Calculated properties

When BaAg2Sn (space group No. 166) is calculated with r2SCAN+SOC, the electronic density of states near the Fermi level (within about 0.2 eV) is 0.290 states/eV per atom and the mean Fermi speed is 7.432 10⁵ m/s.